Simulation summary

[optB86b-vdW] monoclinic Pb₃O₄ (No. 14) (remark: doubtful: it includes the strain energy of another functional's geometry): heat of formation = -1.1 eV/atom [lab value: Pb3O4 (tetragonal, P42/mbc): formation enthalpy = -734.7 kJ/mol (298 K)]